First-principles data

Task: estimate the r2SCAN+rVV10 result for a surface Ir atom (bonded to H and 9 Ir; 0.1 Å above the adsorbate-free surface's top heavy atom) beside the adsorbed product of the step OH* → O* + H* (earlier: OH is adsorbed alone) on bare Ir(111) (coverage 0.98 per nm²) (remark: the product may have lower forms).
Answer: d(Ir–H) 1.58 Å, lower end of the Ir–Ir bond-length range 2.68 Å and longest Ir-Ir bond distance 2.77 Å